DFT results

DD-PBE0 on HSE06 geometries run on diamond cubic Si, Ge(Si)-V(Si) pair, charge -1, spin 3/2, about C3v symmetry, nucleus: Si with 4 Si at 2.36 to 2.37 Å, 2.37 Å from the atom with the most spin, mean of 3 alike (remark: the ground state is unsure; rough, as it's sensitive to the k-mesh; the isotropic part lacks core polarization) finished: A_iso(²⁹Si) = -4.54 MHz, anisotropic HF interaction constant b for ²⁹Si (defined by A∥ = a + 2b) = -1.41 MHz
DD-PBE0 on HSE06 geometries run on 3C-CSi, V(Si)-H(i) pair, 3C polytype, charge -1, spin 1, about C3v symmetry, nucleus: Si with 4 C at 1.88 to 1.89 Å, 4.65 Å from the atom with the most spin, mean of 6 alike (remark: the isotropic part lacks core polarization) finished: A_iso(²⁹Si) = -1.53 MHz, anisotropic HF interaction constant b for ²⁹Si (defined by A∥ = a + 2b) = -0.45 MHz
r²SCAN on HSE06 geometries run on β-N4Si3 (No. 176), N(Si), charge +2, spin 1/2, about Cs symmetry, nucleus: Si with 4 N at 1.72 to 1.73 Å, 1.72 Å from the atom with the most spin, the higher in isotropic coupling's size of 2 such (remark: the isotropic part lacks core polarization) finished: A_iso(²⁹Si) = 32.7 MHz, anisotropic HF interaction constant b for ²⁹Si (defined by A∥ = a + 2b) = 0.44 MHz